TcRu$_3$ [#194]; r²SCAN; shortest Tc–Ru bond length 2.65 Å
Ti$_{12}$PtSn$_3$ [#47]; r²SCAN; ΔE$_f$ -0.42 eV per atom
Sc$_2$OsTl [#123], 189Os Mössbauer resonance; r²SCAN; Os isomer shift relative to a ¹⁸⁹Ir source -1.04 mm/s
Rb$_2$Li$_{14}$Sn$_3$O$_{14}$ [#71]; r²SCAN; DOS effective mass m$_d$* of the conduction band 0.53 m_e; conduction-band effective DOS at 300 K 9.6e+18 cm⁻³; energy distance from the lowest conduction band to the next 1.69 eV; effective mass of a hole (m*$_h$) 5.9 m_e; hole density-of-states effective mass 6.8 m_e; effective DOS N$_v$ (T = 300 K) 4.5e+20 cm⁻³
TiRhAl [#189]; r²SCAN; G-modulus 70.1 GPa; Young's modulus E 185 GPa; Poisson's ratio ν 0.32; crystallographic density D$_x$ 6.58 g/cm3; bulk modulus 171 GPa; A^U 0.20
Y$_3$InO [#15]; r²SCAN; abs. cross section per particle volume (small sphere in water, 400–700 nm) 21 μm²/μm³; abs. cross section per particle volume (small sphere in water, 700–1350 nm) 6.9 μm²/μm³
ScAuGa [#189]; r²SCAN; resistivity–mean free path product along the worst axis 370 ×10⁻¹⁶ Ω m²
BaTc2F11 [I4/mcm]; r²SCAN shifted to the HSE06 gap; refractive index perpendicular to the c axis at 589 nm 1.31; n (E ∥ c, λ = 589 nm) 1.64
Co2FeSi [Fm-3m]; r²SCAN; λ at the reflectance dip 410 nm; R$_{min}$ at the reflectivity dip 43 %
Na$_2$(HF$_2$)F$_2$ [#10]; r²SCAN; calculated minimum direct band gap 2.25 eV
YAsO$_4$ [#14]; r²SCAN; shortest As–O bond length 1.69 Å; shortest Y–O bond length 2.32 Å
La$_3$In$_4$Al$_2$ [#12]; r²SCAN; reflectivity for light of wavelength 450 nm 50 %; reflectivity for light of wavelength 550 nm 56 %; reflectivity for light of wavelength 633 nm 61 %; reflectivity for light of wavelength 650 nm 61 %
Eu$_2$BN$_2$I [#11]; r²SCAN; m$_e$*[010] 0.38 m_e; conduction-band effective mass at 6° from [101] 0.44 m_e; conduction-band effective mass at 8° from [10$\bar{1}$] 0.68 m_e
BiFe$_2$ScO$_6$ [#146]; r²SCAN+U; net magnetization 0.00 Bohr magnetons per atom
KLiNpSe$_3$ [#11]; r²SCAN+rVV10; ΔE$_f$ -1.57 eV per atom
Ca$_2$CuO$_2$I [#166]; r²SCAN; V/N 20.6 Å3/atom